First-principles data

r2SCAN meta-GGA predicts that Pd4Ag3(10-14) (#166) has a WF of 4.79 eV. HSEsol predicts that In2SnTe (I-42d) has a theoretical lowest direct bandgap of 0.36 eV, a ρ_calc of 5.62 g/cm3 and an energy above the lowest-energy combination of other phases of 22 meV/atom. r2SCAN meta-GGA predicts that NbV2C2 (#166) has a magnetic moment of 0.00 μB per atom. HSE06 hybrid DFT gives marcasite iron ditelluride (#58) a theoretical lowest direct bandgap of 1.47 eV. r2SCAN+U gives Mg2MnWO6 (#146) (remark: without scattering by spins) a κL along a at room temperature (BTE, r2SCAN+U) of 6.09 W/(m·K), a lattice thermal conductivity along the b axis at room temperature (BTE, r2SCAN+U) of 6.09 W/(m·K), a r²SCAN+U Boltzmann transport lattice thermal conductivity κ_lat along [001] at room temperature of 5.90 W/(m·K), a r2SCAN+U Boltzmann-transport lattice thermal conductivity κl along the highest-κ direction at room temperature of 6.09 W/(m·K) and a r2SCAN+U BTE mean phonon thermal conductivity at room temperature neglecting phonon-isotope scattering of 6.06 W/(m·K). phonons alone in PBEsol, with the spins held in order, at 300 K gives MnCo2Ga4 (#166) a phonon-limited electrical resistivity at room temperature of 16.20 μΩ cm and a phonon-limited electron mean free path at room temperature of 9.7 nm. r2SCAN meta-GGA predicts that Sc6Se5S (#12) has a photon-energy span of the hyperbolic band of 0.00 eV, a metric chroma (C*) of 46, a CIE 1976 lightness (L*) of 72, a color coordinate a* of -1, a yellowness (b*) of 46 and a solar absorption efficiency of a flat surface of 48 %. DFT (PBEsol) predicts that ordered Mg0.5Hg0.5Se (#122) (temperature: 300, grain: 20) has a maximum directional κ_lat at room temperature from the phonon BTE with PBEsol force constants of 0.88 W/(m·K), a PBEsol-BTE mean phonon thermal conductivity at room temperature neglecting phonon-isotope scattering of 0.82 W/(m·K), a PBEsol-BTE ratio of four-phonon to total scattering for heat-transporting modes at room temperature of 37.2 %, a mean free path at which the normalised cumulative κph reaches 0.5 at room temperature in PBEsol BTE calculations of 23.6 nm, a κ_lat (a axis, 300 K, PBEsol BTE) of 0.78 W/(m·K) and a lattice thermal conductivity along the b axis at room temperature from the Boltzmann transport equation with PBEsol of 0.78 W/(m·K).